Within r²SCAN, YRh2Si2 in I4/mmm, no. 139 is found to have a mass per unit volume of 7.17 g/cc, an E_hull (compound itself excluded from the hull) of -101 meV per atom, an atomization energy per atom of 6.06 eV atom⁻¹ and a total density of states (TDOS) at EF of 0.45 per eV per atom.
Within r²SCAN, Cs2SrMgH6 in Fm-3m, no. 225 is found to have a formation energy of -0.40 eV atom⁻¹.
Pr2Lu4O9 in C2/m was studied in GGA-PBE, where its cell volume per atom equals 14.3 Å3/atom.
Within GGA-PBE, Li5N2H2(NH2) in P1 is found to have a magnetic moment of 0.00 μ_B/atom.